Calculated properties

Q: What does r2SCAN+rVV10 give for MoMn3Te8 (R-3m) (remark: doubtful)?
A: The formation enthalpy is -0.32 eV per atom.

Task: estimate the PET-OMat-S (machine-learned potential) result for orthorhombic Ba₂IrPtIn₄ (No. 38).
Answer: formation enthalpy -0.51 eV per atom

Q: What does r²SCAN give for tetragonal Mn₂V₃Pt₂Ni₃ (No. 123) (remark: doubtful)?
A: The formation enthalpy is -0.33 eV per atom.

Q: What does MACE-MPA-0 (machine-learned potential) give for orthorhombic WAu₅Pd₂ (No. 69)?
A: The formation enthalpy is 0.15 eV per atom.

Task: estimate the GGA-PBEsol result for monoclinic MnMoFe₂As₄ (No. 6).
Answer: formation enthalpy -0.25 eV per atom

Q: What does r²SCAN give for Ba3Zn2Pb2Si2 (Cm)?
A: The formation enthalpy is -0.48 eV per atom.

Task: estimate the TM result for tetragonal V₅CuSi₂ (No. 115) (remark: doubtful: it includes the strain energy of another functional's geometry).
Answer: formation enthalpy -0.41 eV per atom

Task: estimate the PET-OMAD-S (machine-learned potential) result for tetragonal Mg₃Ag₂P₂S (No. 123).
Answer: formation enthalpy -0.52 eV per atom